[r2SCAN meta-GGA] RbWO3 (space group Pm-3m), (310) surface: workfunction = 3.02 eV
[r2SCAN+rVV10] monoclinic LuLa4ON4 (space group #12), (101) slab: workfunction = 1.98 eV
[r2SCAN meta-GGA] orthorhombic TaZr3N2 (space group #63), (011) slab: workfunction = 3.92 eV
[r2SCAN meta-GGA] L12 Ru3Nb, (211) slab: workfunction = 4.33 eV
[r2SCAN meta-GGA] Mo3NiPt2 (space group Pmmn), (023) surface, no spin: workfunction = 4.71 eV
[r2SCAN meta-GGA] η-carbide Fe6W6C, (100) slab: workfunction = 4.23 eV
[r2SCAN meta-GGA] trigonal AlAg2Zr2 (space group #164), (0001) slab: workfunction = 3.43 eV
[r2SCAN meta-GGA] Sc2Hf3B2C4 (space group Cmcm), (010) surface: workfunction = 2.40 eV